First-principles data

Within RPBE, Ni substituting for Al at the coincidence interface of Al-terminated θ-CuAl2(001) with O-terminated α-quartz SiO2(0001) (one solute atom per 1.08 nm², matched at 3:5 surface cells, rotated by 15°, SiO2 strained by 3.5% and -0.4%) (remark: not checked against measurements; an idealized interface, with no sites tried inside the SiO2; the partner has distorted; may depend strongly on the coverage; the solute relaxes over 1 Å off that site) is found to have a segregation energy from a substitutional site in bulk CuAl2 (negative if bound) (most stable site) of -0.94 eV.
silver substituted for copper at the (112)[1-10] symmetrical tilt grain boundary in theta-CuAl2 (one solute atom per 0.83 nm²) was studied in RPBE (remark: not checked against measurements), where its segregation energy from a substitutional site in bulk CuAl2 (negative if bound) (most stable site) equals -0.37 eV.